compound, symmetry, system, method, result
beta-gallium oxide, -, "(Si_{Ga} + N_{O}) complex, q = 0, O (4-fold) and Ga (4-fold) sites, Cs symmetry", RPBE at r2SCAN's lattice, mean separation of the defect's silicon atom from 3 neighbouring oxygen atoms 1.677 Å; bond length r(N–Si) in the defect centre 1.709 Å
ferroelectric orthorhombic hafnium oxide, -, "(O_{i} + Si_{Hf}) complex, defect charge +2, O site with CN = 3, C1 point symmetry", RPBE at r2SCAN's lattice, "mean separation of the defect's silicon atom from 3 neighbouring oxygen atoms 1.685 Å; d(O–O), 2nd shortest at the defect 1.510 Å; oxygen–oxygen bond distance (shortest in the defect centre) 1.473 Å"
alpha-Al2O3, R-3c, "C on O's site next to Si on Al's site, charge +1, C1 symmetry", PBEsol at r2SCAN's lattice, mean separation of the defect's silicon atom from 3 neighbouring oxygen atoms 1.794 Å; bond length r(C–Si) in the defect centre 1.826 Å